Relaxed structures from a DFT study of Ta on Mg's site in MgZnSe2 (P-4m2)

They can include metastable forms and reference structures, such as a clean host or a free molecule. Learned potentials proposed many of the starting structures, and made any amorphous part.

A periodic cell (Mg11Se24TaZn12, atomic moments summing to 1.9 μB), relaxed in r2SCAN+rVV10:
48
Lattice="-4.0806 -8.1612 -5.8158 4.0806 -8.1612 5.8158 -8.1612 4.0806 5.8158" pbc="T T T"
Zn -2.036 -10.197 -2.872
Zn -2.024 -6.162 -2.87
Zn -6.087 -6.149 -2.9
Se -2.062 -12.263 -1.516
Se -6.125 -8.178 -1.507
Se -2.039 -8.18 -1.476
Se -6.142 -4.106 -1.513
Se -2.057 -4.095 -1.516
Mg -0.023 -12.351 0.003
Mg -8.164 -8.164 0.017
Mg -4.092 -8.181 0.029
Mg 0.003 -8.176 0.032
Mg -8.179 -4.097 0.038
Mg -4.1 -4.088 0.011
Mg -0.013 -3.997 -0.002
Se 0.037 -14.407 1.529
Se -0.042 -10.274 1.488
Se -4.095 -6.128 1.539
Se -0.038 -6.074 1.482
Se -4.079 -2.051 1.545
Se 0.033 -1.938 1.521
Se -4.099 -10.227 1.555
Se -8.164 -6.135 1.555
Se -8.154 -2.053 1.552
Zn -6.128 -10.231 2.948
Zn -2.045 -10.229 2.921
Zn -6.125 -6.134 2.932
Zn -2.047 -6.119 2.906
Zn -6.118 -2.052 2.935
Zn -2.014 -2.038 2.903
Se 1.791 -8.184 4.09
Se -6.14 -8.18 4.308
Se -2.075 -8.171 4.283
Se -6.125 -4.093 4.313
Se -2.04 -4.082 4.287
Se -6.125 -0.003 4.308
Se -6.187 -12.253 4.38
Ta 3.761 -8.171 5.612
Mg -4.1 -8.188 5.824
Mg -4.078 -4.09 5.818
Mg -0.015 -4.095 5.833
Mg -0.081 -8.164 5.866
Se -4.067 -6.137 7.34
Se -0.001 -6.123 7.375
Se -4.075 -2.053 7.35
Zn -6.14 -6.241 8.636
Zn -6.148 -1.966 8.649
Zn -2.042 -6.116 8.761

A periodic cell (Mg23Se48TaZn24, charge +3), relaxed in r2SCAN+rVV10:
96
Lattice="0 8.1612 11.6317 8.1612 -12.2419 0 8.1612 12.2419 0" pbc="T T T"
Mg 8.157 -4.09 0.007
Ta 16.317 0.005 0.003
Mg 8.159 4.109 0.017
Mg 4.143 0.007 0.058
Mg 12.181 0.008 0.055
Se 8.16 -10.309 1.47
Se 8.161 -6.151 1.526
Se 4.118 -2.048 1.507
Se 8.16 -2.036 1.511
Se 12.2 -2.049 1.505
Se 4.126 2.065 1.506
Se 8.161 2.052 1.519
Se 12.197 2.064 1.506
Se 4.085 6.133 1.527
Se 12.236 6.131 1.529
Se 8.159 6.17 1.534
Se 8.157 10.318 1.469
Zn 6.113 -6.107 2.881
Zn 10.209 -6.106 2.88
Zn 6.163 -2.029 2.921
Zn 10.156 -2.029 2.92
Zn 6.164 2.058 2.933
Zn 10.158 2.057 2.932
Zn 6.115 6.118 2.896
Zn 10.204 6.119 2.897
Zn 2.254 2.034 3.006
Zn 14.068 2.033 3.007
Zn 5.907 10.21 3.012
Zn 10.406 10.219 3.011
Se 6.116 -4.081 4.272
Se 10.204 -4.081 4.272
Se 2.031 0.007 4.313
Se 6.109 0.005 4.287
Se 10.212 0.005 4.287
Se 14.287 0.002 4.311
Se 2.029 4.084 4.263
Se 6.119 4.101 4.292
Se 10.197 4.101 4.291
Se 14.289 4.084 4.265
Se 6.134 8.172 4.28
Se 10.18 8.177 4.276
Mg 8.16 -4.072 5.76
Mg 4.1 0.003 5.844
Mg 8.16 0.028 5.783
Mg 12.219 0 5.843
Mg 4.079 4.093 5.807
Mg 8.158 4.096 5.817
Mg 12.235 4.093 5.805
Mg 4.069 8.166 5.796
Mg 8.158 8.182 5.834
Mg 12.246 8.171 5.79
Mg 8.16 16.294 5.791
Mg 8.157 12.25 5.867
Se 8.163 -6.11 7.306
Se 8.161 -2.043 7.317
Se 8.159 2.043 7.327
Se 4.078 2.056 7.333
Se 12.24 2.055 7.33
Se 8.159 6.137 7.339
Se 12.232 6.149 7.344
Se 4.082 6.144 7.35
Se 4.086 10.181 7.364
Se 8.161 10.207 7.358
Se 12.236 10.183 7.362
Se 8.159 14.301 7.351
Zn 6.127 -1.819 8.611
Zn 10.195 -1.817 8.61
Zn 2.036 5.917 8.605
Zn 14.283 5.913 8.587
Zn 6.125 2.093 8.69
Zn 10.194 2.096 8.688
Zn 6.14 6.116 8.736
Zn 10.176 6.119 8.738
Zn 6.107 14.249 8.703
Zn 10.21 14.249 8.704
Zn 6.139 10.213 8.752
Zn 10.183 10.215 8.752
Se 6.1 0.051 10.114
Se 10.221 0.053 10.113
Se 2.056 4.051 10.118
Se 6.13 4.087 10.104
Se 10.184 4.089 10.102
Se 14.258 4.055 10.111
Se 6.1 8.162 10.101
Se 10.22 8.165 10.102
Se 6.133 12.249 10.108
Se 10.187 12.249 10.11
Se 1.921 8.166 10.168
Se 14.402 8.168 10.158
Mg 8.161 0.059 11.561
Mg 4.11 4.063 11.626
Mg 12.205 4.064 11.622
Mg 8.16 8.171 11.625
Mg 4.11 12.279 11.627
Mg 12.21 12.279 11.628
Mg 8.154 16.275 11.561

A periodic cell (Mg23Se48TaZn24, charge +1, atomic moments summing to 1.4 μB), relaxed in r2SCAN+rVV10:
96
Lattice="0 8.1612 11.6317 8.1612 -12.2419 0 8.1612 12.2419 0" pbc="T T T"
Mg 4.089 -4.087 -0.001
Mg 8.159 -4.081 0.003
Mg 4.1 0.003 0.021
Mg 8.159 0.004 0.002
Mg 12.216 0.003 0.022
Mg 4.091 4.09 -0.001
Mg 8.161 4.087 0.003
Mg 12.232 4.091 -0.001
Ta 8.16 12.244 0.005
Se 8.163 -10.226 1.532
Se 8.162 -6.131 1.526
Se 4.087 -2.042 1.521
Se 8.161 -2.039 1.522
Se 12.235 -2.042 1.521
Se 4.088 2.046 1.522
Se 8.162 2.046 1.526
Se 12.237 2.047 1.522
Se 4.082 6.122 1.527
Se 8.161 6.136 1.528
Se 12.241 6.123 1.528
Se 8.16 10.23 1.529
Zn 6.12 -6.118 2.9
Zn 10.204 -6.118 2.9
Zn 6.132 -2.038 2.911
Zn 10.191 -2.038 2.911
Zn 2.1 2.035 2.943
Zn 6.131 2.042 2.914
Zn 10.193 2.042 2.913
Zn 14.226 2.036 2.943
Zn 6.119 6.118 2.904
Zn 10.203 6.119 2.905
Zn 6.063 10.207 2.942
Zn 10.258 10.21 2.94
Se 6.117 -4.082 4.283
Se 10.205 -4.082 4.283
Se 2.041 0 4.306
Se 6.116 0 4.289
Se 10.205 0 4.288
Se 14.28 -0.001 4.305
Se 2.037 4.081 4.283
Se 6.118 4.085 4.289
Se 10.202 4.085 4.288
Se 14.285 4.081 4.284
Se 6.125 8.164 4.286
Se 10.194 8.168 4.284
Mg 8.16 -4.077 5.795
Mg 4.093 0.004 5.831
Mg 8.16 0.017 5.803
Mg 12.228 0.004 5.829
Mg 4.08 4.082 5.816
Mg 8.159 4.085 5.815
Mg 12.239 4.08 5.814
Mg 4.077 8.164 5.812
Mg 8.16 8.165 5.823
Mg 12.243 8.165 5.809
Mg 8.16 12.242 5.835
Mg 8.161 16.31 5.809
Se 8.16 -6.118 7.325
Se 8.164 -2.036 7.325
Se 4.08 2.046 7.345
Se 8.161 2.043 7.339
Se 12.243 2.045 7.344
Se 4.078 6.128 7.348
Se 8.161 6.123 7.343
Se 12.243 6.128 7.344
Se 8.162 10.201 7.349
Se 8.162 14.288 7.346
Se 4.082 10.197 7.351
Se 12.243 10.195 7.352
Zn 6.132 -1.978 8.687
Zn 10.195 -1.977 8.688
Zn 6.124 2.053 8.715
Zn 10.199 2.055 8.714
Zn 2.032 6.069 8.688
Zn 6.126 6.118 8.728
Zn 10.197 6.118 8.727
Zn 14.287 6.066 8.686
Zn 6.126 10.204 8.734
Zn 10.198 10.205 8.733
Zn 6.12 14.274 8.719
Zn 10.203 14.275 8.72
Se 6.117 0.009 10.109
Se 10.208 0.011 10.107
Se 2.044 4.078 10.109
Se 6.123 4.081 10.106
Se 10.197 4.082 10.106
Se 14.275 4.078 10.108
Se 2.005 8.166 10.105
Se 6.112 8.16 10.107
Se 10.208 8.161 10.106
Se 14.311 8.165 10.104
Se 6.124 12.244 10.106
Se 10.199 12.245 10.107
Mg 8.163 0.023 11.608
Mg 12.229 4.075 11.63
Mg 8.159 16.303 11.608

A periodic cell (Mg23Se48TaZn24, charge -1, atomic moments summing to 1.3 μB), relaxed in r2SCAN+rVV10:
96
Lattice="0 8.1612 11.6317 8.1612 -12.2419 0 8.1612 12.2419 0" pbc="T T T"
Mg 8.158 -4.129 0.001
Mg 12.17 -0.058 0.023
Mg 4.074 -0.019 0.021
Mg 8.16 8.207 0.007
Se 8.161 10.348 1.423
Se 8.179 -6.216 1.46
Se 4.076 -2.057 1.531
Se 8.153 -2.07 1.524
Se 4.078 2.033 1.531
Se 8.156 2.033 1.517
Se 12.259 2.027 1.498
Se 4.078 6.107 1.524
Se 8.172 6.139 1.509
Se 12.254 6.107 1.517
Se 12.218 -2.081 1.56
Se 8.181 -10.182 1.681
Zn 6.16 -6.126 2.87
Zn 10.172 -6.14 2.876
Zn 6.12 -2.055 2.93
Zn 10.177 -2.073 2.936
Zn 6.123 2.024 2.919
Zn 10.215 2.032 2.876
Zn 6.131 6.118 2.884
Zn 10.219 6.135 2.893
Zn 6.149 10.21 2.865
Zn 10.166 10.21 2.88
Zn 2.102 1.996 3.001
Zn 14.239 2.02 2.964
Se 6.108 -4.108 4.29
Se 10.178 -4.124 4.294
Se 2.067 -0.046 4.33
Se 6.099 -0.007 4.3
Se 10.194 0.002 4.272
Se 14.282 -0.032 4.301
Se 2.042 4.08 4.296
Se 6.124 4.086 4.275
Se 10.202 4.075 4.255
Se 14.283 4.085 4.29
Se 6.145 8.164 4.252
Se 10.206 8.167 4.266
Mg 8.137 -4.097 5.839
Mg 8.153 0.018 5.813
Mg 12.229 -0.011 5.798
Mg 4.084 4.089 5.806
Mg 8.172 4.094 5.792
Mg 12.23 4.075 5.792
Mg 4.09 8.155 5.766
Mg 8.174 8.168 5.793
Mg 8.168 12.223 5.818
Mg 8.161 16.301 5.816
Mg 4.088 -0.1 5.907
Mg 12.229 8.234 5.859
Se 8.232 -2.028 7.283
Se 12.256 2.033 7.312
Se 4.062 2.052 7.306
Se 8.166 2.073 7.321
Se 4.079 6.135 7.323
Se 8.161 6.132 7.319
Se 12.214 6.103 7.309
Se 4.162 10.185 7.29
Se 8.19 10.185 7.331
Se 8.169 14.262 7.336
Se 8.147 -6.156 7.354
Se 12.366 10.172 7.422
Zn 10.268 -2.005 8.638
Zn 10.307 10.194 8.629
Zn 6.101 2.116 8.694
Zn 10.213 2.056 8.699
Zn 14.239 5.955 8.705
Zn 2.042 6.086 8.714
Zn 6.125 6.148 8.701
Zn 10.2 6.128 8.723
Zn 6.169 10.179 8.7
Zn 6.126 14.202 8.711
Zn 10.216 14.261 8.729
Zn 7.329 -2.032 9.62
Se 10.253 0.023 10.065
Se 6.095 0.143 10.067
Se 2.042 4.068 10.112
Se 6.125 4.14 10.095
Se 10.199 4.084 10.098
Se 14.133 7.953 10.079
Se 2.054 8.181 10.062
Se 6.1 8.164 10.107
Se 10.166 8.166 10.092
Se 6.137 12.191 10.111
Se 10.203 12.218 10.089
Se 6.12 16.206 10.12
Ta 8.073 -3.788 11.444
Mg 8.152 -0.19 11.534
Mg 4.094 4.069 11.627
Mg 12.232 4.068 11.628
Mg 8.146 8.139 11.63
Mg 4.087 12.236 11.623
Mg 8.183 12.243 11.624
Mg 12.266 12.242 11.586

A periodic cell (Mg23Se48TaZn24, charge -2, atomic moments summing to 0.7 μB), relaxed in r2SCAN+rVV10:
96
Lattice="0 8.1612 11.6317 8.1612 -12.2419 0 8.1612 12.2419 0" pbc="T T T"
Mg 8.135 -8.238 -0.001
Mg 4.081 -4.072 0.021
Mg 8.162 -4.096 0.021
Mg 12.227 -4.091 0.008
Mg 4.028 0.005 0.008
Mg 8.183 0.003 0.008
Mg 4.068 4.076 0.003
Mg 8.172 4.094 0.01
Mg 12.225 4.119 0.012
Mg 8.166 8.21 0.021
Mg 12.335 0.023 0.125
Se 8.153 -6.134 1.524
Se 4.092 -2.026 1.536
Se 8.154 -2.037 1.537
Se 4.152 2.04 1.53
Se 8.13 2.048 1.531
Se 4.08 6.108 1.534
Se 8.154 6.144 1.531
Se 8.176 10.318 1.468
Se 8.369 -10.159 1.592
Se 12.217 -2.101 1.575
Se 12.104 2.123 1.552
Se 12.237 6.156 1.555
Zn 14.283 0.901 1.909
Zn 10.172 -6.137 2.895
Zn 10.183 -2.073 2.939
Zn 6.125 -2.035 2.946
Zn 6.139 2.027 2.949
Zn 10.14 2.054 2.94
Zn 6.12 6.088 2.919
Zn 10.205 6.132 2.925
Zn 6.156 10.147 2.916
Zn 10.194 10.212 2.891
Zn 6.124 -6.186 2.993
Zn 2.171 2.006 2.971
Se 14.288 -0.04 4.246
Se 14.283 3.989 4.2
Se 6.097 -4.073 4.313
Se 10.168 -4.11 4.326
Se 2.095 -0.034 4.331
Se 6.115 -0.001 4.337
Se 10.178 -0.008 4.301
Se 2.065 4.085 4.301
Se 6.111 4.077 4.328
Se 10.15 4.098 4.31
Se 6.125 8.107 4.308
Se 10.194 8.176 4.296
Mg 12.294 4.048 5.703
Mg 16.256 4.052 5.716
Mg 12.259 -0.008 5.769
Mg 4.069 8.159 5.814
Mg 8.167 8.177 5.829
Mg 8.159 12.236 5.77
Mg 8.116 -4.085 5.864
Mg 4.09 -0.092 5.929
Mg 8.16 0.006 5.86
Mg 4.059 4.122 5.856
Mg 8.152 4.122 5.856
Mg 12.226 8.23 5.882
Se 8.189 -6.19 7.318
Se 12.257 2.03 7.309
Se 4.064 2.062 7.334
Se 12.181 6.054 7.271
Se 4.14 10.201 7.324
Se 8.198 10.212 7.345
Se 8.165 14.274 7.311
Se 8.231 -2.031 7.353
Se 8.164 2.073 7.352
Se 4.049 6.162 7.399
Se 8.158 6.159 7.383
Se 12.359 10.177 7.459
Zn 14.255 5.802 8.549
Zn 10.27 -2.076 8.718
Zn 10.233 2.028 8.71
Zn 6.105 2.146 8.719
Zn 6.171 10.191 8.707
Zn 10.304 10.178 8.691
Zn 6.136 14.188 8.695
Zn 10.191 14.272 8.725
Zn 10.223 6.138 8.767
Zn 1.998 6.152 8.806
Zn 6.111 6.186 8.752
Zn 7.225 -1.985 9.65
Se 14.025 7.855 9.861
Se 10.214 0.001 10.094
Se 6.087 0.195 10.133
Se 2.037 4.074 10.126
Se 10.199 4.065 10.11
Se 6.12 4.162 10.125
Se 6.108 8.198 10.145
Se 6.124 12.202 10.124
Se 10.186 12.243 10.102
Se 6.12 16.189 10.124
Se 1.91 8.179 10.213
Se 10.245 8.156 10.158
Ta 15.785 8.388 11.473

A periodic cell (Mg23Se48TaZn24, charge +2, atomic moments summing to 0.7 μB), relaxed in r2SCAN+rVV10:
96
Lattice="0 8.1612 11.6317 8.1612 -12.2419 0 8.1612 12.2419 0" pbc="T T T"
Mg 8.157 -4.09 0.007
Mg 4.114 0.005 0.037
Mg 8.16 0.007 0
Mg 12.207 0.007 0.034
Ta 16.316 0.001 0.004
Mg 4.105 4.103 0.001
Mg 8.161 4.101 0.007
Se 8.16 -10.297 1.525
Se 8.161 -6.152 1.528
Se 4.1 -2.044 1.51
Se 8.162 -2.04 1.516
Se 12.224 -2.043 1.506
Se 4.099 2.052 1.514
Se 8.159 2.054 1.521
Se 12.226 2.053 1.512
Se 4.082 6.127 1.53
Se 12.24 6.125 1.531
Se 8.159 6.161 1.529
Se 8.162 10.295 1.517
Zn 6.117 -6.117 2.895
Zn 10.205 -6.118 2.895
Zn 6.147 -2.034 2.914
Zn 10.179 -2.034 2.912
Zn 6.144 2.049 2.923
Zn 10.178 2.05 2.916
Zn 6.117 6.123 2.903
Zn 10.204 6.125 2.901
Zn 2.163 2.026 2.968
Zn 14.158 2.027 2.972
Zn 5.999 10.211 2.959
Zn 10.326 10.216 2.964
Se 6.116 -4.082 4.278
Se 10.208 -4.082 4.276
Se 2.04 -0.003 4.314
Se 6.113 0.001 4.287
Se 10.209 0.003 4.283
Se 14.279 -0.006 4.311
Se 2.034 4.073 4.274
Se 6.115 4.095 4.287
Se 10.2 4.094 4.284
Se 14.285 4.075 4.275
Se 6.128 8.176 4.281
Se 10.19 8.178 4.279
Mg 8.162 -4.071 5.78
Mg 4.104 0.008 5.841
Mg 8.162 0.031 5.793
Mg 12.215 0.004 5.839
Mg 4.08 4.082 5.815
Mg 8.158 4.088 5.815
Mg 12.234 4.079 5.81
Mg 4.072 8.167 5.808
Mg 8.158 8.171 5.827
Mg 12.246 8.169 5.803
Mg 8.157 12.241 5.85
Mg 8.16 16.296 5.799
Se 8.162 -6.118 7.313
Se 8.169 -2.034 7.324
Se 8.16 2.044 7.34
Se 12.242 2.049 7.346
Se 4.078 2.051 7.349
Se 8.159 6.128 7.343
Se 12.243 6.134 7.343
Se 8.161 14.291 7.346
Se 4.072 6.134 7.351
Se 4.077 10.192 7.363
Se 8.163 10.202 7.355
Se 12.249 10.192 7.36
Zn 14.289 5.998 8.644
Zn 6.14 -1.912 8.659
Zn 10.194 -1.91 8.676
Zn 6.125 2.068 8.713
Zn 10.196 2.071 8.708
Zn 2.028 6.006 8.662
Zn 6.127 6.117 8.729
Zn 10.191 6.12 8.729
Zn 6.129 10.208 8.741
Zn 10.197 10.211 8.74
Zn 6.118 14.263 8.712
Zn 10.202 14.266 8.714
Se 6.112 0.021 10.118
Se 10.213 0.028 10.122
Se 2.047 4.069 10.117
Se 6.126 4.086 10.106
Se 10.19 4.087 10.104
Se 14.266 4.071 10.111
Se 1.939 8.163 10.12
Se 6.1 8.161 10.106
Se 10.221 8.163 10.105
Se 14.379 8.163 10.106
Se 6.128 12.247 10.106
Se 10.194 12.248 10.107
Mg 8.161 0.029 11.593
Mg 4.101 4.066 11.628
Mg 12.213 4.066 11.626
Mg 12.22 12.265 11.63
Mg 8.155 16.296 11.585

A periodic cell (Mg23Se48TaZn24, charge -1, atomic moments summing to 1.3 μB), relaxed in r2SCAN+rVV10:
96
Lattice="0 8.1612 11.6317 8.1612 -12.2419 0 8.1612 12.2419 0" pbc="T T T"
Mg 4.046 -4.078 -0.001
Mg 8.145 -4.053 0.005
Mg 12.209 4.083 0.022
Mg 12.433 0.014 0.081
Ta 15.997 0.073 0.188
Se 8.282 -10.046 1.55
Se 8.129 -6.08 1.531
Se 12.177 -2.099 1.54
Se 4.053 -2.02 1.5
Se 8.124 -2.009 1.519
Se 4.134 2.04 1.492
Se 8.115 2.058 1.519
Se 12.1 2.095 1.542
Se 4.064 6.108 1.513
Se 8.127 6.13 1.52
Se 12.231 6.145 1.529
Se 8.096 10.164 1.553
Zn 14.236 0.804 1.995
Zn 10.178 -6.124 2.889
Zn 6.092 -2.02 2.896
Zn 10.156 -2.047 2.915
Zn 6.121 2.035 2.919
Zn 2.138 2.081 2.892
Zn 10.139 2.08 2.92
Zn 6.089 6.075 2.913
Zn 10.189 6.121 2.891
Zn 10.197 10.205 2.893
Zn 6.095 -6.183 2.99
Zn 6.035 10.124 2.966
Se 14.257 4.002 4.191
Se 6.085 -4.051 4.275
Se 10.168 -4.087 4.294
Se 2.02 0.017 4.258
Se 6.09 0.004 4.298
Se 10.165 0.01 4.283
Se 2.044 4.098 4.296
Se 6.096 4.063 4.317
Se 10.152 4.115 4.313
Se 6.078 8.073 4.331
Se 10.161 8.173 4.28
Se 6.075 12.149 4.337
Mg 12.293 4.103 5.716
Mg 16.225 4.076 5.705
Mg 8.116 -4.08 5.801
Mg 4.04 0.018 5.805
Mg 8.144 0.027 5.803
Mg 12.198 -0.002 5.813
Mg 4.055 4.11 5.846
Mg 8.135 4.111 5.846
Mg 4.034 8.162 5.834
Mg 8.131 8.167 5.825
Mg 12.213 8.173 5.801
Mg 8.135 12.241 5.787
Se 8.183 -6.15 7.279
Se 8.168 -2.02 7.306
Se 4.063 2.051 7.344
Se 8.131 2.054 7.345
Se 12.222 2.075 7.295
Se 12.193 6.116 7.301
Se 8.159 10.208 7.346
Se 12.199 10.22 7.324
Se 8.138 14.299 7.297
Se 4.044 6.143 7.384
Se 8.143 6.145 7.373
Se 4.035 10.198 7.363
Zn 6.114 -1.979 8.64
Zn 14.281 6.071 8.584
Zn 6.097 2.044 8.743
Zn 10.203 2.072 8.686
Zn 6.099 6.147 8.745
Zn 1.987 6.158 8.748
Zn 10.2 6.171 8.748
Zn 6.105 10.21 8.701
Zn 6.097 14.288 8.677
Zn 10.158 14.289 8.692
Zn 10.16 -2.055 8.756
Zn 10.186 10.178 8.762
Se 14.254 8.15 9.923
Se 6.1 -0.002 10.111
Se 10.206 0.033 10.066
Se 2.013 4.086 10.093
Se 6.098 4.093 10.114
Se 10.175 4.094 10.092
Se 14.249 4.092 10.068
Se 6.093 8.185 10.119
Se 6.108 12.261 10.079
Se 10.181 12.262 10.091
Se 1.851 8.167 10.2
Se 10.273 8.163 10.165
Mg 8.178 0.078 11.598
Mg 12.212 4.067 11.613
Mg 4 8.173 11.596
Mg 8.174 8.189 11.616
Mg 4.067 12.243 11.609
Mg 8.144 12.251 11.62
Mg 8.128 16.306 11.592

A periodic cell (Mg23Se48TaZn24, atomic moments summing to 1.9 μB), relaxed in r2SCAN+rVV10:
96
Lattice="0 8.1612 11.6317 8.1612 -12.2419 0 8.1612 12.2419 0" pbc="T T T"
Mg 8.165 -8.23 0.007
Mg 4.08 -4.071 0.005
Mg 8.16 -4.106 0.005
Mg 4.064 -0.003 0.029
Mg 12.17 0.002 0.041
Mg 4.072 4.075 0.002
Mg 8.167 8.237 0.002
Se 8.194 -10.319 1.486
Se 8.156 -6.159 1.518
Se 8.169 -2.052 1.522
Se 4.088 -2.041 1.541
Se 12.255 -2.046 1.524
Se 4.09 2.041 1.532
Se 12.262 2.048 1.524
Se 8.176 2.053 1.506
Se 4.081 6.125 1.513
Se 12.245 6.124 1.518
Se 8.161 6.168 1.51
Se 8.197 10.318 1.496
Zn 6.122 -6.129 2.901
Zn 10.2 -6.13 2.891
Zn 6.13 -2.04 2.911
Zn 10.209 -2.048 2.902
Zn 2.048 2.032 2.91
Zn 10.209 2.043 2.893
Zn 14.325 2.016 2.892
Zn 6.137 2.051 2.893
Zn 6.124 6.135 2.889
Zn 10.2 6.131 2.889
Zn 6.156 10.224 2.887
Zn 10.211 10.208 2.923
Se 6.13 -4.087 4.283
Se 10.198 -4.091 4.276
Se 2.046 0.008 4.297
Se 6.134 0.012 4.285
Se 10.209 0.001 4.274
Se 14.278 -0.002 4.303
Se 2.044 4.085 4.284
Se 6.125 4.094 4.278
Se 10.183 4.084 4.264
Se 14.298 4.062 4.275
Se 6.128 8.176 4.268
Se 10.189 8.153 4.287
Mg 8.164 -4.086 5.806
Mg 4.088 0.033 5.804
Mg 8.175 0.006 5.808
Mg 12.234 -0.022 5.821
Mg 12.232 4.048 5.772
Mg 0.012 4.074 5.808
Mg 4.081 4.114 5.814
Mg 8.16 4.086 5.811
Mg 4.084 8.164 5.796
Mg 8.154 8.162 5.813
Mg 12.238 8.156 5.793
Mg 8.163 12.242 5.821
Se 8.173 -6.124 7.337
Se 8.172 -2.042 7.33
Se 8.162 2.043 7.339
Se 12.241 2.029 7.336
Se 4.087 2.067 7.341
Se 8.154 6.122 7.341
Se 12.213 6.096 7.292
Se 8.147 10.2 7.344
Se 12.216 10.211 7.303
Se 8.16 14.284 7.347
Se 4.077 6.149 7.356
Se 4.072 10.18 7.356
Zn 6.107 -1.942 8.639
Zn 14.264 6.017 8.633
Zn 10.199 -2.056 8.745
Zn 10.201 2.035 8.724
Zn 6.125 2.059 8.723
Zn 2.043 6.138 8.746
Zn 6.121 6.124 8.73
Zn 10.197 6.113 8.716
Zn 6.115 10.191 8.735
Zn 10.191 10.211 8.714
Zn 6.118 14.265 8.724
Zn 10.204 14.293 8.725
Se 14.028 8.16 9.891
Se 6.127 0.013 10.105
Se 10.196 -0.005 10.103
Se 2.041 4.09 10.108
Se 6.122 4.088 10.112
Se 10.197 4.078 10.103
Se 14.286 4.069 10.104
Se 6.092 8.156 10.114
Se 10.178 8.163 10.092
Se 6.114 12.233 10.11
Se 10.202 12.247 10.102
Se 1.986 8.162 10.172
Ta 16.015 8.161 11.401
Mg 12.236 4.083 11.622
Mg 8.139 8.158 11.627
Mg 12.239 12.247 11.627
Mg 8.16 12.273 11.63

A periodic cell (Mg11Se24TaZn12, charge +3), relaxed in HSE06 with forces of up to 0.18 eV/Å left:
48
Lattice="-4.0806 -8.1612 -5.8158 4.0806 -8.1612 5.8158 -8.1612 4.0806 5.8158" pbc="T T T"
Zn -6.309 -6.151 -2.803
Se -2.081 -12.201 -1.511
Se -6.094 -8.18 -1.517
Se -2.045 -8.171 -1.488
Se -6.156 -4.095 -1.54
Se -2.089 -4.133 -1.528
Mg -4.131 -12.186 0.003
Mg -4.078 -8.174 0.047
Mg -4.13 -4.134 0.003
Ta -0.006 -0.003 0.001
Mg -8.116 -4.087 0.071
Se 0.008 -1.936 1.436
Se -0.017 -14.403 1.452
Se -0.008 -10.216 1.542
Se -8.118 -6.15 1.502
Se -4.071 -6.135 1.528
Se 0.014 -6.108 1.531
Se -4.111 -2.061 1.469
Se -8.137 -2.01 1.482
Se -4.085 -10.209 1.57
Zn -6.133 -9.986 2.828
Zn -2.043 -10.188 2.939
Zn -6.084 -6.094 2.913
Zn -2.045 -6.116 2.893
Zn -6.12 -2.071 2.896
Zn -10.007 -6.084 2.985
Zn -10.013 -2.093 2.986
Zn -2.232 -2.031 2.971
Se -6.107 -8.115 4.332
Se -1.975 -8.143 4.281
Se -6.134 -4.075 4.288
Se -2.026 -4.066 4.252
Se -6.107 -0.039 4.303
Se -6.252 -12.241 4.373
Se 2.17 -8.164 4.352
Mg -8.174 -0.068 5.736
Mg -8.17 -8.104 5.758
Mg -4.024 -8.137 5.777
Mg -8.131 -4.084 5.834
Mg -4.078 -4.071 5.75
Mg -4.066 -0.021 5.808
Mg -0.034 -8.144 5.881
Se -4.08 -6.091 7.303
Se -0.047 -6.073 7.332
Se -4.062 -2.066 7.323
Zn -6.1 -6.324 8.595
Zn -2.086 -6.304 8.643
Zn -6.091 -1.844 8.605

A periodic cell (Mg11Se24TaZn12, charge +2, net moment 1 μB), relaxed in HSE06:
48
Lattice="-4.0806 -8.1612 -5.8158 4.0806 -8.1612 5.8158 -8.1612 4.0806 5.8158" pbc="T T T"
Zn -6.23 -6.146 -2.857
Se -2.053 -12.214 -1.52
Se -6.106 -8.176 -1.529
Se -2.031 -8.166 -1.504
Se -6.153 -4.096 -1.546
Se -2.072 -4.115 -1.531
Mg -4.105 -12.208 -0.007
Mg -4.079 -8.169 0.019
Mg -8.143 -4.087 0.031
Mg -4.121 -4.117 -0.006
Se -0.006 -14.373 1.504
Se -4.077 -10.206 1.542
Se 0.006 -10.222 1.529
Se -8.131 -6.136 1.501
Se -4.068 -6.131 1.52
Se 0.021 -6.102 1.524
Se -4.095 -2.052 1.478
Se -8.148 -2.026 1.488
Se 0.006 -1.964 1.498
Zn -2.035 -10.202 2.912
Zn -6.121 -10.069 2.852
Zn -10.074 -6.093 2.946
Zn -6.092 -6.101 2.906
Zn -2.035 -6.112 2.89
Zn -10.089 -2.074 2.944
Zn -6.117 -2.057 2.89
Zn -2.154 -2.037 2.935
Se -6.208 -12.236 4.285
Se -1.974 -8.155 4.263
Se 2.147 -8.169 4.278
Se -6.098 -8.133 4.309
Se -6.121 -4.072 4.281
Se -2.024 -4.069 4.259
Se -6.114 -0.018 4.285
Mg -4.02 -8.156 5.773
Mg -0.001 -8.154 5.839
Mg -8.151 -8.135 5.772
Mg -8.131 -4.082 5.826
Mg -4.07 -4.07 5.767
Mg -8.167 -0.035 5.756
Mg -4.071 -0.007 5.798
Se -4.074 -6.112 7.295
Se -0.022 -6.098 7.319
Se -4.063 -2.046 7.319
Zn -6.093 -6.252 8.635
Zn -6.091 -1.92 8.65
Zn -2.069 -6.228 8.66
Ta -4.075 -4.088 11.622
